At the DFT (PBEsol) level, N6 Nb2 Ta1 V3 [Pm, No. 6] (uniaxial strain ∥ [010]: -1%) shows a lattice constant a of 5.636 Å, a lattice constant b of 2.816 Å, a lattice constant c of 7.383 Å, a density of 8.765 g/cm³, a mean distance to the nearest neighbour of 2.096 Å and a shortest distance from Nb to its first shell of neighbours of 2.104 Å.